DFT results

Re₄InC₁₄O₁₄I₃ (space group P1̄), (11̄1)-oriented surface
functional: r²SCAN+rVV10
remark: perhaps lowered by a distortion
surface formation energy: 0.1 J m⁻²

MgZr2Be2 (space group P4/mbm), (210) surface
functional: DFT (r2SCAN)
surface formation energy: 1.9 J m⁻²

Mn5Si2 (space group P41212), (001) surface
functional: DFT (r2SCAN)
surface formation energy: 1.8 J m⁻²

Pd4CdSi2 (space group P42/mnm), (100) surface
functional: DFT (r2SCAN)
surface formation energy: 1.3 J m⁻²

Zr₂HfN₄ (space group Pnma), (100)-oriented surface
functional: DFT (r2SCAN)
remark: may be polar
surface formation energy: 1.8 J m⁻²

ordered MgTe₀.₇₅Se₀.₂₅ (space group Pmn2₁), (010)-oriented surface
functional: r²SCAN+rVV10
surface formation energy: 0.5 J m⁻²

Pt₅Mg₂Ge (space group Cmmm), (100)-oriented surface
functional: DFT (r2SCAN)
surface formation energy: 1.7 J m⁻²

Pd₂Ti (space group I4/mmm), (001)-oriented surface
functional: DFT (r2SCAN)
surface formation energy: 1.8 J m⁻²

In₃AsTe₃ (space group Cm), (100)-oriented surface
functional: r²SCAN+rVV10
remark: may be polar
surface formation energy: 0.5 J m⁻²

ordered Mg₀.₄Cd₀.₆Se (space group Cmc2₁), (150)-oriented surface
functional: r²SCAN+rVV10
surface formation energy: 0.5 J m⁻²

BiHoTe₃ (space group R3m), (0001)-oriented surface
functional: r²SCAN+rVV10
surface formation energy: 0.2 J m⁻²

B20 FeSi, (221)-oriented surface
functional: DFT (r2SCAN)
surface formation energy: 2.3 J m⁻²

AuRhNb₆ (space group Pm3̄), (100)-oriented surface
functional: DFT (PBEsol)
surface formation energy: 2.6 J m⁻²

RhNb₃ (space group Pm3̄n), (221)-oriented surface
functional: r²SCAN+rVV10
surface formation energy: 3.0 J m⁻²

Rh₂NiTi (space group P4/mmm), (100)-oriented surface
functional: DFT (r2SCAN)
surface formation energy: 2.6 J m⁻²

Zr4CN (space group I41md), (100) surface
functional: DFT (r2SCAN)
surface formation energy: 2.1 J m⁻²

Th₅AsSe₄ (space group Immm), (105)-oriented surface
functional: DFT (r2SCAN)
surface formation energy: 0.7 J m⁻²

SnAgLi₂ (space group F4̄3m), (331)-oriented surface
functional: DFT (r2SCAN)
surface formation energy: 0.8 J m⁻²

BeZn₃Se₄ (space group P4̄3m), (331)-oriented surface
functional: r²SCAN+rVV10
surface formation energy: 0.8 J m⁻²

ZrHf₃N (space group Cm), (201̄)-oriented surface
functional: DFT (r2SCAN)
surface formation energy: 1.9 J m⁻²

Ni₇Ta₃ (space group P1̄), (3̄21)-oriented surface, spin polarisation off
functional: DFT (r2SCAN)
surface formation energy: 2.7 J m⁻²

Ge₅Se₆ (space group C2/m), (110)-oriented surface
functional: DFT (r2SCAN)
surface formation energy: 0.1 J m⁻²

AlMg₂Tm₃ (space group P3̄m1), (123̄2)-oriented surface
functional: DFT (r2SCAN)
surface formation energy: 1.3 J m⁻²

Lu12NbSb3O28 (space group C2/m), (30-1) surface
functional: DFT (r2SCAN)
surface formation energy: 1.0 J m⁻²